K2HfTeO6 (Fm-3m), neutral O monovacancy (V(O)), simulation box of 40 atoms / DFT (r2SCAN) / mean outward shift of the defect site's first shell of neighbours 0.033 Å / largest shift of a host atom 0.267 Å
ZnBi2MnO6 (R3), neutral Bi monovacancy (V(Bi)) (site 2 of 2), simulation box of 30 atoms / hybrid DFT (HSE06) / mean outward shift of the defect site's first shell of neighbours 0.109 Å / largest shift of a host atom 0.450 Å
CoPtNi2Al4 (I4/mmm), neutral Al monovacancy (V(Al)), simulation box of 32 atoms / DFT (r2SCAN) / mean outward shift of the defect site's first shell of neighbours 0.007 Å / largest shift of a host atom 0.100 Å
HfTiFe2Ir2Ga2 (P-4m2), neutral Ti vacancy, 32-atom cell / DFT (PBEsol) / mean outward shift of the defect site's first shell of neighbours -0.061 Å / largest shift of a host atom 0.119 Å
SrAg6Sn2 (P4/mmm), neutral Sn monovacancy (V(Sn)), simulation box of 36 atoms / DFT (r2SCAN) / mean outward shift of the defect site's first shell of neighbours -0.110 Å / largest shift of a host atom 0.222 Å
Y2Ni4AuAs3 (P-4m2), neutral Y monovacancy (V(Y)), simulation box of 30 atoms / DFT (r2SCAN) / mean outward shift of the defect site's first shell of neighbours -0.004 Å / largest shift of a host atom 0.126 Å
Sc5BiSe4 (Immm), neutral Se monovacancy (V(Se)) (site 2 of 2), simulation box of 30 atoms / DFT (r2SCAN) / mean outward shift of the defect site's first shell of neighbours 0.091 Å / largest shift of a host atom 0.137 Å
Rb2CoSe2 (Ibam), neutral Se monovacancy (V(Se)), simulation box of 30 atoms / DFT (r2SCAN) (remark: not the ground state) / mean outward shift of the defect site's first shell of neighbours 0.505 Å / largest shift of a host atom 0.523 Å
Nb6FeAs2 (P31m), neutral As monovacancy (V(As)), simulation box of 27 atoms / DFT (r2SCAN) / mean outward shift of the defect site's first shell of neighbours 0.018 Å / largest shift of a host atom 0.118 Å
FeZnSnO4 (Imma), neutral Fe on the Sn site (Fe(Sn)), simulation box of 28 atoms / DFT (r2SCAN) / mean outward shift of the defect site's first shell of neighbours 0.047 Å / largest shift of a host atom 0.149 Å
ordered PbSe0.25Te0.75 (Cmmm), neutral Pb monovacancy (V(Pb)) (next to 2 Se and 4 Te), simulation box of 32 atoms / DFT (r2SCAN) / mean outward shift of the defect site's first shell of neighbours 0.061 Å / largest shift of a host atom 0.221 Å
Sr7Bi3O2 (I4/mmm), neutral Bi on the Sr site (Bi(Sr)) (site 3 of 3), simulation box of 24 atoms / DFT (r2SCAN) / mean outward shift of the defect site's first shell of neighbours 0.077 Å / largest shift of a host atom 0.338 Å
Tl2SiSe3 (P-1), neutral Se vacancy (site 2 of 3), 36-atom cell / DFT (r2SCAN) (remark: doubtful: a label or description may not fit the structure that was computed) / mean outward shift of the defect site's first shell of neighbours -0.300 Å
Co5Ni2Ge4 (P3m1), neutral Ni vacancy (14-fold site), 33-atom cell / DFT (r2SCAN) / mean outward shift of the defect site's first shell of neighbours -0.014 Å / largest shift of a host atom 0.102 Å
Ti4Nb3Pd (Pmmm), neutral Pd monovacancy (V(Pd)), simulation box of 32 atoms / DFT (r2SCAN) / mean outward shift of the defect site's first shell of neighbours -0.104 Å / largest shift of a host atom 0.126 Å
Mg2Pt5Au (Pbam), neutral Mg on the Pt site (Mg(Pt)) (site 2 of 3), simulation box of 32 atoms / DFT (r2SCAN) / mean outward shift of the defect site's first shell of neighbours 0.009 Å / largest shift of a host atom 0.111 Å